Calculated properties

Formula & Symmetry & Theory & Result \\
\hline
LiUO₂(PO₄)·4H₂O & P4/n & r2SCAN+rVV10 & hole mass (in the ab plane) 7.0 m_e \\
K₂GeSi₆O₁₅ & Cc & r2SCAN meta-GGA & hole mass (along b) 7.0 m_e; hole mass (at 4° from c) 8.6 m_e \\
americium(II) iodide & P2₁/c & r2SCAN+rVV10 & hole mass (along b) 13 m_e; hole mass (at 4° from [10−1]) 13 m_e; hole mass (at 7° from [101]) 22 m_e \\
K₂PbTh₂Te₆ & C2/m & r2SCAN+rVV10 & hole mass (along b) 0.89 m_e; hole mass (at 11° from a) 1.1 m_e; hole mass (at 11° from the normal to the ab plane) 3.6 m_e \\
Mg₇SBr₁₂ & R3̄ & r2SCAN+rVV10 & hole mass (in the ab plane) 4.8 m_e; hole mass (along c) 7.3 m_e \\
AgIrS₂ & P2/c & r2SCAN meta-GGA & hole mass (at 18° from [10−1]) 0.25 m_e; hole mass (at 11° from [101]) 0.86 m_e; hole mass (along b) 1.2 m_e \\
calcium selenate & I4₁/amd & r2SCAN meta-GGA & hole mass (in the ab plane) 3.2 m_e; hole mass (along c) 7.9 m_e \\
NiPtHfO6 & P42nm & r2SCAN+U & hole mass (in the ab plane) 4.4 m_e; hole mass (along c) 1.2 m_e \\
LaTiO₃Br & C2/m & r2SCAN meta-GGA & hole mass (along b) 1.4 m_e; hole mass (at 7° from the normal to the ab plane) 3.0 m_e; hole mass (at 7° from a) 4.0 m_e \\
LiBaAcO₃ & Cmcm & r2SCAN meta-GGA & hole mass (along a) 1.6 m_e; hole mass (along c) 2.8 m_e; hole mass (along b) 8.7 m_e \\
Zr₂Pd₂GaSb & I4̄2d & r2SCAN meta-GGA & hole mass (in the ab plane) 0.99 m_e; hole mass (along c) 1.1 m_e \\
IrPTe & Pbca & r2SCAN meta-GGA & hole mass (along c) 0.43 m_e; hole mass (along a) 0.60 m_e; hole mass (along b) 0.96 m_e \\
K₂NiCl₃F & Immm & r2SCAN+U & hole mass (along b) 1.4 m_e; hole mass (along c) 2.2 m_e; hole mass (along a) 11 m_e \\
SrCo₃(CO₃)₄ & R3 & r2SCAN+U & hole mass (in the ab plane) 3.4 m_e; hole mass (along c) 11 m_e \\
AsSe₂ & C2/m & r2SCAN+rVV10 & hole mass (along b) 0.14 m_e; hole mass (along a) 0.25 m_e; hole mass (normal to the ab plane) 24 m_e \\
CaLa2RhO6 & P21/c & r2SCAN meta-GGA & hole mass (along b) 1.7 m_e; hole mass (at 23° from [101]) 2.2 m_e; hole mass (at 12° from [10−1]) 6.1 m_e \\